Simulation summary

Task: estimate the PBE0-D3(BJ)/SMD//B3LYP-D4 result for the aqueous cleavage of the Si-N bond of Si(NH2)2F-NHSiH3 (a cluster model of silicon nitride) by H2O2 (keeping its O-O bond) (associative attack at 1 molar etchant, with 3 more water molecules included explicitly) (remark: this method missed its lab check; in ωB97M-V/SMD it lies below a neighboring minimum, so is no barrier from that side).
Answer: G_rel of the 3rd TS (2 H transfers, T = 25 °C, separated reactants as reference) 32.9 kJ/mol, ΔG_TS4 relative to the sum of the isolated reactants (H transfer, T = 25 °C) -19.4 kJ/mol and Gibbs energy of the sixth transition state relative to the separated reactants (H transfer, 25 °C) -15.8 kJ/mol

Task: estimate the r²SCAN-D4/SMD//B3LYP-D4 result for Si nitride Si-N bond cleavage by F⁻ (Si(OH)₂F-NHSiH₃ cluster, water as solvent) (associative attack at 1 molar etchant, with 3 more water molecules included explicitly) (remark: this method missed its lab check; in ωB97M-V/SMD it lies below a neighboring minimum, so is no barrier from that side).
Answer: relative Gibbs energy of the third transition state (hydrogen transfer, 25 °C, separated reactants = 0) 32.8 kJ/mol and G(TS4) − G(separated reactants) for Si-N cleavage at 25 °C 23.4 kJ/mol

Task: estimate the ωB97M-V/SMD//B3LYP-D4 result for the aqueous cleavage of the Si-N bond of Si(SiH3)(NH2)2-NHSiH3 (a cluster model of silicon-rich nitride) by water (microsolvated by 3 additional waters, in pure water, associative channel) (remark: this method missed its lab check; in ωB97M-V/SMD it lies below a neighboring minimum, so is no barrier from that side).
Answer: relative Gibbs energy of the third transition state (hydrogen transfer, 25 °C, separated reactants = 0) 27.7 kJ/mol

Q: What does r²SCAN-D4/SMD//B3LYP-D4 give for the silicon nitride wet-etch step in which H2O cleaves the Si-N bond of the model cluster Si(NHSiH₃)(NH₂)₂-NHSiH₃ in aqueous solution (microsolvated by 3 additional waters, in pure water, associative channel) (remark: this method missed its lab check; in ωB97M-V/SMD it lies below a neighboring minimum, so is no barrier from that side)?
A: The relative Gibbs energy of the third transition state (hydrogen transfer, 25 °C, separated reactants = 0) is 17.8 kJ/mol and the G(TS4) − G(separated reactants) for Si-N cleavage at 25 °C is 8.9 kJ/mol.

Q: What does PBE0-D3(BJ)/SMD//B3LYP-D4 give for the aqueous cleavage of the Si-H bond of SiH-H on an edge of a ten-atom cage cut from silicon and capped with H, as on a (100) face (a cluster model of silicon) by OH⁻ (3 further explicit waters, etchant at 1 mol/L, associative path) (remark: this method missed its lab check; in ωB97M-V/SMD it lies below a neighboring minimum, so is no barrier from that side)?
A: The relative Gibbs energy of the third transition state (hydrogen transfer, 25 °C, separated reactants = 0) is 45.2 kJ/mol.

Task: estimate the ωB97M-V/C-PCM//B3LYP-D4 result for the rupture of the silicon–silicon bond in a SiH₂(SiH₃)-SiH₃ cluster representing silicon by HO₂⁻ in aqueous medium without loss of the oxygen–oxygen bond (associative attack at 1 molar etchant, with 3 more water molecules included explicitly) (remark: this method missed its lab check; in ωB97M-V/SMD it lies below a neighboring minimum, so is no barrier from that side).
Answer: relative Gibbs energy of the third transition state (hydrogen transfer, 25 °C, separated reactants = 0) 43.8 kJ/mol

Q: What does ωB97M-V/C-PCM//B3LYP-D4 give for the breaking of the silicon-silicon bond in Si(SiH₃)₂(OH)-SiH₃ (a molecular model of silicon) by the HF₂⁻ ion in water (associative attack at 1 molar etchant, with 2 more water molecules included explicitly) (remark: this method missed its lab check; in ωB97M-V/SMD it lies below a neighboring minimum, so is no barrier from that side)?
A: The relative Gibbs energy of the third transition state (hydrogen transfer, 25 °C, separated reactants = 0) is 59.7 kJ/mol.

Q: What does LC-ωPBE-D3(BJ)/SMD//B3LYP-D4 give for the aqueous cleavage of the Si-O bond of Si(OH)3-OAs(OH)2 (a cluster model of arsenic-doped oxide) by HF with H3O⁺ (3 further explicit waters, etchant at 1 mol/L, its parts already together, associative path) (remark: this method missed its lab check; in ωB97M-V/SMD it lies below a neighboring minimum, so is no barrier from that side)?
A: The relative Gibbs energy of the third transition state (hydrogen transfer, 25 °C, separated reactants = 0) is 32.9 kJ/mol.

Q: What does ωB97M-V/C-PCM//B3LYP-D4 give for Si–O bond cleavage in Si(OH)₃-OSiH₃ (a cluster model of SiO₂) by HF in aqueous solution (associative attack at 1 molar etchant, with 6 more water molecules included explicitly) (remark: this method missed its lab check; in ωB97M-V/SMD it lies below a neighboring minimum, so is no barrier from that side)?
A: The G(TS3, Si-O breaking) − ΣG(isolated reactants) at 25 °C is 39.7 kJ/mol.

Q: What does ωB97M-V/C-PCM//B3LYP-D4 give for Si–O bond cleavage in SiF₃-OSiH₃ (a cluster model of SiO₂) by H₃PO₄ together with H₃O⁺ in aqueous solution (3 extra explicit H2O, [preassociated etchant] = 1 M, associative mechanism) (remark: this method missed its lab check; no saddle was found, so a constrained structure stands in for it)?
A: The G(TS3, Si-O breaking) − ΣG(isolated reactants) at 25 °C is 66.4 kJ/mol.

Q: What does r²SCAN-D4/SMD//B3LYP-D4 give for the aqueous cleavage of the Si-N bond of Si(NH2)2(OH)-NHSiH3 (a cluster model of silicon nitride) by acetic acid (3 further explicit waters, etchant at 1 mol/L, associative path) (remark: this method missed its lab check; in ωB97M-V/SMD it lies below a neighboring minimum, so is no barrier from that side)?
A: The relative Gibbs energy of the third transition state (hydrogen transfer, 25 °C, separated reactants = 0) is -21.4 kJ/mol.

Q: What does ωB97M-V/C-PCM//B3LYP-D4 give for the aqueous cleavage of the Si-N bond of SiH3-NHSiH3 (a cluster model of hydrogen-rich nitride or polysilazane) by F⁻ (associative attack at 1 molar etchant, with 3 more water molecules included explicitly) (remark: this method missed its lab check; no saddle was found, so a constrained structure stands in for it)?
A: The G(TS3, Si-N breaking) − ΣG(isolated reactants) at 25 °C is 77.0 kJ/mol.

Task: estimate the ωB97M-V/C-PCM//B3LYP-D4 result for Si–N bond scission by N(CH₃)₄⁺/OH⁻ in water for the Si(OH)₃-NHSiH₃ cluster model of silicon nitride (3 extra explicit H2O, [preassociated etchant] = 1 M, associative mechanism) (remark: this method missed its lab check; in ωB97M-V/SMD it lies below a neighboring minimum, so is no barrier from that side).
Answer: Gibbs energy of the third activated complex (breaking of the Si-N bond and transfer of H) minus that of the separated reactants at 25 °C 21.4 kJ/mol

Q: What does r²SCAN-D4/SMD//B3LYP-D4 give for the Si-O bond-breaking step in the acid hydrolysis of borosilicate glass by aqueous H₃O⁺ (cluster model SiF₃-OB(OH)₂) (associative attack at 1 molar etchant, with 3 more water molecules included explicitly) (remark: this method missed its lab check; in ωB97M-V/SMD it lies below a neighboring minimum, so is no barrier from that side; probably too high, as the hydronium must stay beside the bond)?
A: The relative Gibbs energy of the third transition state (hydrogen transfer, 25 °C, separated reactants = 0) is 44.0 kJ/mol.

Task: estimate the r²SCAN-D4/SMD//B3LYP-D4 result for aqueous-phase scission of the silicon–oxygen bond in Si(OSiH₃)₂(OH)-OH (a molecular model for SiO₂) by the HF₂⁻ ion (associative attack at 1 molar etchant, with 3 more water molecules included explicitly) (remark: this method missed its lab check; in ωB97M-V/SMD it lies below a neighboring minimum, so is no barrier from that side).
Answer: G(TS3, Si-O breaking) − ΣG(isolated reactants) at 25 °C 23.8 kJ/mol

Task: estimate the PBE0-D3(BJ)/SMD//B3LYP-D4 result for the splitting of the silicon–nitrogen bond of Si(OH)₂-NH in the Si(OH)₂NH(SiH₂NH)₃ ring, a molecular model of silicon nitride, on reaction with HF₂⁻ in water (associative attack at 1 molar etchant, with 3 more water molecules included explicitly) (remark: this method missed its lab check; in ωB97M-V/SMD it lies below a neighboring minimum, so is no barrier from that side).
Answer: G(TS3, Si-N breaking) − ΣG(isolated reactants) at 25 °C 23.5 kJ/mol